r²SCAN+rVV10 gives a rearranged form of amorphous SiO2 with free OH, after adsorbing 2.8 HCl per nm² (1.45 nm² cell) (remark: a rebuilt layer, which a real surface needn't reach; one patch of a glass that a learned potential made) a d(Cl-Si), mean for added Cl bonded to 1 Si of 2.026 Å.